Computed values

## gas-phase dissociative electron attachment e⁻ + WCl5(SMe2) → WCl4(SMe2)⁻ + Cl
B2GP-PLYP-D3(BJ)//ωB97X-D3(BJ) results
remark: not checked against measurements
thermochemical reaction threshold ΔE(0 K): 0.82 eV

## bond scission of adsorbed CHCHC(CC)CHCHCC that gives CCHC(CC)CHCHCC* and H* on ruthenium (0001)
rev-vdW-DF2 results
remark: this method missed its lab check
activation energy from the adsorbed reactant: 0.50 eV

## pristine CoSi2(111) terminated by a complete Si–Co–Si triple layer, C atom (bonded to 3 H and C) of intact adsorbed EtSH, coverage 0.91 per nm²
r2SCAN on r2SCAN+rVV10 geometries results
ground-state QTAIM charge of C: -0.05 e

## the gas-phase oxidative addition Pt(acac)2 + HCl → PtH(acac)2Cl, acac: acetylacetonate
ωB97M-V//ωB97X-D3(BJ) results
remark: this method missed its lab check on activation energies; a far lower saddle may exist
singlet TS enthalpy relative to isolated reactants (T = 298 K): 281.8 kJ/mol

## amorphous InGaZnO4 (cooled at 270 K/ps), In atom (bonded to 5 O; 3.23 Å from the defect) at an O vacancy holding two H (charge 0; as two H on metals; the missing O was bonded to 2 In and 2 Ga; nearest metals Ga at 1.8 Å, In at 2.1 Å, Ga at 2.4 Å, In at 2.5 Å and In at 3.6 Å)
LAK on r2SCAN geometries results
remark: such values missed their lab check, which had only other elements; a learned potential made the glass; the sign means little, as η is near 1
nuclear quadrupole interaction constant C_Q(¹¹⁵In): -233 MHz

## a-In–Ga–Zn–O with cation ratio In:Ga:Zn = 1:3:2, O atom (neighbours Ga at 1.88 Å (which has 4 O), Ga at 1.91 Å (4 O), Zn at 2.00 Å (5 O), In at 2.30 Å (5 O)), defect-free, quenched sample 3, 1 eV broadening, energy scale calibrated to ZnO's measured peak
r2SCAN with a full core hole results
remark: such values missed their lab check; a learned potential made the glass
oxygen K-edge photoabsorption onset (defined by σ reaching 0.25 Mb): 532.93 eV
centre of gravity of the oxygen K-edge X-ray absorption spectrum over 528–548 eV: 538.81 eV
E_peak (O K-edge XAS, peak 1 of 3): 534.8 eV
photon energy of O K-edge absorption peak 2 of 3: 537.3 eV
E_peak (O K-edge absorption, peak 3 of 3): 546.8 eV

## reaction Mo(C6H6)2* → Mo(cyclo[CCHCHCHCHCH])(C6H6)* + H* on Si-terminated tetragonal MoSi2(112)
rev-vdW-DF2 results
remark: this method missed its lab check; the barrier may be too low, as DFT didn't follow the whole path; no saddle, as the path falls straight to the products
maximum energy along the proposed reaction path, relative to the adsorbed reactant: 0.47 eV
apparent activation energy along the proposed path, relative to the reactant in the gas phase: -0.59 eV

## unsaturated bond on a Ge atom bonded to three other Ge atoms, close to the interface of SiO2 on Ge(001), 0.7 Å into the Ge from interface 1, total charge 0, reaction: Ge• + H2 → Ge-H + H
r2SCAN+rVV10 results
remark: one path at one site in one model; not checked against measurements
initial-state energy, E_IS, with the lone neutral dangling bond and H2 in the gas phase as the energy zero: -0.15 eV
apparent activation energy relative to the separated neutral dangling bond and gas-phase H2: 1.39 eV
final-state energy, E_FS, with the bare neutral dangling bond and H2 in the gas phase as the energy zero: 1.34 eV
total-energy change from separated reactants to separated products: 1.51 eV